{"compound": "amorphous InGaZnO_x (In/Ga/Zn molar ratio 1/4/1)", "system": "Ga atom (bonded to 4 O; 3.98 Å from the defect) at interstitial H (charge +1; as a hydroxyl; nearest metals Zn at 2.4 Å, Ga at 2.6 Å, In at 2.7 Å, Ga at 2.9 Å and Ga at 3.3 Å)", "method": "LAK on r²SCAN geometries", "remark": "such values missed their lab check; a learned potential made the glass", "⁷¹Ga quadrupolar coupling constant C_Q [MHz]": -12.4}
{"compound": "amorphous InGaZnO_x (In/Ga/Zn molar ratio 1/1/2)", "system": "Ga atom (bonded to 4 O; 3.81 Å from the defect) at an O vacancy holding one H (charge -1; as H on metal; the missing O was bonded to 2 Ga and 1 Zn; nearest metals Ga at 1.5 Å, Ga at 1.7 Å, Zn at 2.1 Å, Zn at 3.2 Å and Zn at 3.4 Å)", "method": "r²SCAN", "remark": "such values missed their lab check; a learned potential made the glass; metals trap two of the electrons, and in HSE06 such forms are almost never as stable as charge +1", "⁷¹Ga quadrupolar coupling constant C_Q [MHz]": -8.6, "EFG asymmetry parameter η": 0.87}
{"compound": "non-crystalline Ga-Zn oxide of metal composition Ga:Zn = 5:1", "system": "Ga atom (bonded to 4 O; 3.78 Å from the defect) at an O vacancy holding one H (charge +1; as H on metal; the missing O was bonded to 3 Ga; nearest metals Ga at 1.7 Å, Ga at 1.8 Å, Ga at 2.6 Å, Ga at 3.3 Å and Ga at 3.4 Å)", "method": "LAK on r²SCAN geometries", "remark": "such values missed their lab check; a learned potential made the glass; includes a lasting rearrangement of the glass", "⁷¹Ga quadrupolar coupling constant C_Q [MHz]": -20.8}
{"compound": "non-crystalline In-Ga oxide of metal composition In:Ga = 1:2", "system": "Ga atom (with a share of the trapped electrons; neighbours O at 1.85, 1.88 and 1.88 Å; nearest metal In at 2.54 Å; 2.83 Å from the defect) at an O vacancy holding one H (charge -1; as H on metal; the missing O was bonded to 3 In and 1 Ga; nearest metals Ga at 1.8 Å, In at 2.2 Å, In at 2.4 Å, In at 2.7 Å and Ga at 2.8 Å)", "method": "HSE06 on r²SCAN geometries", "remark": "such values missed their lab check; a learned potential made the glass; metals trap two of the electrons, and in HSE06 such forms are almost never as stable as charge +1; includes a lasting rearrangement of the glass", "⁷¹Ga quadrupolar coupling constant C_Q [MHz]": -13.9, "EFG asymmetry parameter η": 0.69}
{"compound": "non-crystalline In-Ga oxide of metal composition In:Ga = 1:5", "system": "Ga atom (bonded to 4 O; 3.98 Å from the defect) at an O vacancy holding one H (charge -1; as H on metal; the missing O was bonded to 1 In and 2 Ga; nearest metals Ga at 1.8 Å, In at 2.1 Å, Ga at 2.1 Å, Ga at 3.4 Å and Ga at 3.6 Å)", "method": "LAK on r²SCAN geometries", "remark": "such values missed their lab check; a learned potential made the glass; metals trap two of the electrons, and in HSE06 such forms are almost never as stable as charge +1; the sign means little, as η is near 1", "⁷¹Ga quadrupolar coupling constant C_Q [MHz]": 17.7}
{"compound": "amorphous InGaZnO_x (In/Ga/Zn molar ratio 2/3/1)", "system": "Ga atom (neighbours O at 1.81, 1.84, 1.84 and 1.94 Å; nearest metal Ga at 2.71 Å; 2.72 Å from the defect) at an O vacancy (charge +2; the missing O was bonded to 2 Ga and 1 Zn; nearest metals Zn at 2.2 Å, In at 2.5 Å, Ga at 2.7 Å, Ga at 3.0 Å and Zn at 3.2 Å)", "method": "r²SCAN", "remark": "such values missed their lab check; a learned potential made the glass", "⁷¹Ga quadrupolar coupling constant C_Q [MHz]": 21.2, "EFG asymmetry parameter η": 0.03}
{"compound": "non-crystalline Ga-Zn oxide of metal composition Ga:Zn = 1:1", "system": "Ga atom (bonded to 4 O at 1.81 to 1.91 Å), pristine, quenched model 7", "method": "HSE06 on r²SCAN geometries", "remark": "such values missed their lab check; a learned potential made the glass", "⁷¹Ga quadrupolar coupling constant C_Q [MHz]": 16.5}
{"compound": "non-crystalline Ga-Zn oxide of metal composition Ga:Zn = 2:1", "system": "Ga atom (bonded to 4 O; 2.76 Å from the defect) at interstitial H (charge -1; as H on metal; nearest metals Ga at 1.5 Å, Ga at 2.5 Å, Ga at 2.8 Å, Ga at 3.0 Å and Ga at 3.1 Å)", "method": "r²SCAN", "remark": "such values missed their lab check; a learned potential made the glass; usually not the lowest form at this charge", "⁷¹Ga quadrupolar coupling constant C_Q [MHz]": 17.5, "EFG asymmetry parameter η": 0.37}